First-principles data

tetragonal Au₃V(110) slab (P4/nmm), 8.8 Å film / r2SCAN (remark: doubtful: the cell isn't fully relaxed) / specific surface energy: 1.1 J/m²